low quartz (SiO₂), interstitial Ag, charge +2, spin 1/2, about C2 symmetry, nucleus: Si with 4 O at 1.58 to 1.69 Å, 2.89 Å from the atom with the most spin, mean of 2 alike
functional: HSE06 hybrid DFT
spin density integrated over the atom's Voronoi cell: -0.001 electrons
atomic s spin population ρ_s (PAW sphere): -0.001 electrons
p contribution to the site's PAW-sphere spin magnetisation: -0.001 electrons
d-projected spin magnetization within the atom's PAW sphere: -0.001 electrons

orthorhombic HfO₂ [Pca2₁, #29], vacant Hf site, charge -1, spin 1/2, about C1 symmetry, nucleus: Hf with 7 O at 1.98 to 2.27 Å, 4.59 Å from the atom with the most spin
functional: PBEsol on HSE06 geometries
remark: the state is in doubt; the electron may be partly the host's own
spin density integrated over the atom's Voronoi cell: 0.001 electrons

Si, defect pair of a substitutional C atom and a substitutional N atom, charge 0, spin 1/2, about C3v symmetry, nucleus: Si with 1 C at 1.90 Å and 3 Si at 2.38 to 2.41 Å, 1.9 Å from the atom with the most spin, mean of 3 alike
functional: PBEsol on HSE06 geometries
remark: sensitive to the k-mesh
spin density integrated over the atom's Voronoi cell: 0.012 electrons

alpha-Al₂O₃, defect pair of an O interstitial and an O interstitial, charge +1, spin 1/2, about C1 symmetry, nucleus: Al with 5 O at 1.77 to 2.11 Å, 2.48 Å from the atom with the most spin
functional: HSE06 hybrid DFT
spin density integrated over the atom's Voronoi cell: -0.002 electrons
p contribution to the site's PAW-sphere spin magnetisation: -0.001 electrons
d-projected spin magnetization within the atom's PAW sphere: -0.001 electrons

hafnon (HfSiO₄), vacant Si site, charge +1, spin 3/2, about Cs symmetry, nucleus: Hf with 8 O at 2.11 to 2.22 Å, 4.63 Å from the atom with the most spin
functional: HSE06 hybrid DFT
remark: this charge is never the stable one; a lower, rearranged state exists; the state is in doubt; the ground state is unsure
spin density integrated over the atom's Voronoi cell: -0.013 electrons
p contribution to the site's PAW-sphere spin magnetisation: -0.001 electrons
d-projected spin magnetization within the atom's PAW sphere: -0.013 electrons

zinc-blende SiC, defect pair of an O-on-C substitution and a vacant C site, 3C polytype, charge +1, spin 1/2, about Cs symmetry, nucleus: Si with 4 C at 1.88 to 1.89 Å, 3.05 Å from the atom with the most spin, mean of 2 alike
functional: HSE06 hybrid DFT
spin density integrated over the atom's Voronoi cell: 0.014 electrons
atomic s spin population ρ_s (PAW sphere): 0.002 electrons
p contribution to the site's PAW-sphere spin magnetisation: 0.006 electrons
d-projected spin magnetization within the atom's PAW sphere: 0.003 electrons

monoclinic ZrO2 [P21/c], F on O's site next to a vacancy of O, charge 0, spin 1/2, on the O site with 4 Zr at a mean 2.21 Å and the O site with 3 Zr at a mean 2.09 Å, about C1 symmetry, nucleus: F with 3 Zr at 2.14 to 2.27 Å, part of the defect, 2.23 Å from the atom with the most spin
functional: r2SCAN on HSE06 geometries
spin density integrated over the atom's Voronoi cell: 0.040 electrons

sinoite (Si₂N₂O), defect pair of a P-on-Si substitution and interstitial H, charge -1, spin 1/2, about C1 symmetry, nucleus: Si with 3 N at 1.64 to 1.75 Å and 1 O at 1.65 Å, 4.1 Å from the atom with the most spin
functional: r2SCAN on HSE06 geometries
remark: this charge is never the stable one
spin density integrated over the atom's Voronoi cell: 0.009 electrons

beta-Si3N4 [P63/m], Ti on Si's site next to a vacancy of N, charge -3, spin 1, on the N site with 3 Si at a mean 1.74 Å, about Cs symmetry, nucleus: Ti with 3 N at 2.02 to 2.11 Å and 2 Si at 2.48 Å, part of the defect and with the most spin
functional: DD-PBE0 on HSE06 geometries
remark: the ground state is unsure
spin density integrated over the atom's Voronoi cell: 1.295 electrons

A-La₂O₃, vacant La site, charge -2, spin 1/2, about Cs symmetry, nucleus: La with 7 O at 2.29 to 2.93 Å, 4.86 Å from the atom with the most spin
functional: DD-PBE0 on HSE06 geometries
remark: this charge is never the stable one; the state is in doubt
spin density integrated over the atom's Voronoi cell: 0.011 electrons

zinc-blende SiGe, interstitial C, an ordered alloy, charge -1, spin 1/2, about Cs symmetry, nucleus: Si with 4 Ge at 2.38 to 2.40 Å, 5.74 Å from the atom with the most spin, mean of 4 alike
functional: HSE06 hybrid DFT
spin density integrated over the atom's Voronoi cell: 0.015 electrons
atomic s spin population ρ_s (PAW sphere): 0.002 electrons
p contribution to the site's PAW-sphere spin magnetisation: 0.004 electrons

monoclinic ZnGaInO₄ [P2/m, #10], Os-on-Ga substitution, Ga and Zn ordered in rows, charge +2, spin 1/2, about Cs symmetry, nucleus: Os with 5 O at 1.82 to 2.06 Å, part of the defect and with the most spin
functional: r2SCAN on HSE06 geometries
spin density integrated over the atom's Voronoi cell: 0.644 electrons